Computed values

Calculations on BCl3 on clean Pd(111) (molecular adsorbate, areal density 0.95 nm⁻²) with r2SCAN+rVV10 yield a closest bonding distance of adsorbate Cl to surface Pd of 2.59 Å, a closest bonding distance of adsorbate B to surface Pd of 2.03 Å and a largest adsorption-induced change in B-Cl bond length of 0.115 Å.